Computed values

When Ru(EtCp)2 adsorbed on Ru(0001) precovered with 10.1 H per nm² (1.59 nm² cell) is calculated with rev-vdW-DF2 (remark: the search may have missed a lower arrangement of the layer), the shortest C–Ru bond length between adsorbate and surface is 2.37 Å, the shortest H–Ru bond length between adsorbate and surface is 1.98 Å, the longest intra-adsorbate C-C bond length is 1.53 Å, the r_max(Ru–C), adsorbate-internal bonds is 2.23 Å and the d(C–H) in the adsorbate is 1.15 Å.